DFT results

SbNiF6 [R-3] (P = 3 GPa) was studied in DFT-LDA, where its density of states N(E) averaged over approximately E_F ± 0.2 eV equals 0.360 states/eV per atom, its spin polarisation in the vicinity of the Fermi level equals -46.29 % and its largest local spin magnetic moment μ_spin equals 1.466 μB.

Within GW (G₀W₀@PBE), GaBN2 [Aem2] (P = 4 GPa) is found to have a theoretical min. direct gap of 4.340 eV.

Within HSE, Al2RuSr [Cmcm] (fixed SrNiAl2 cell) is found to have a density of states N(E) averaged over approximately E_F ± 0.2 eV of 0.546 states/eV per atom.

SnMnTl4F12 [R-3m] (P = 2 GPa) was studied in GGA-PBEsol, where its unit cell dimension a equals 5.886 angstrom, its lattice parameter c equals 28.77 angstrom, its theoretical density equals 7.037 g/cm3, its average nearest-neighbor distance equals 2.122 angstrom, its shortest bond length from F to its first coordination sphere equals 1.819 angstrom and its longest F–neighbour distance in the first coordination sphere equals 1.977 angstrom.

rock-salt TlCl [Fm-3m] (-1% biaxial strain in the (110) plane) was studied in PET-OMat-S (machine-learned potential), where its frequency of the lowest Γ-point optical mode (negative values denote imaginary frequencies) equals 60.98 cm^-1.

Ta2CrSe4 [C2/m] was studied in GGA-PBEsol, where its formation enthalpy equals -0.67 eV/atom.

Within DFT-LDA, GeH3BCl5NSi [P2_1/m] is found to have an electron effective mass m* of 2.24 mₑ.

Within HSEsol+SOC, Sn3Cu2AuPd6 [Pmmm] (under biaxial strain of -0.75% in the (010) plane) is found to have a density of states N(E) averaged over approximately E_F ± 0.4 eV of 0.358 states/eV per atom.